rhombohedral BiAsFeAlO6 (R3, rhombohedral); LDA+U (remark: doubtful: it includes the strain energy of another functional's geometry); energy of mixing ΔE_mix (reference states: Bi2FeAlO6 and As2FeAlO6, both in space group R3) 37.13 meV per atom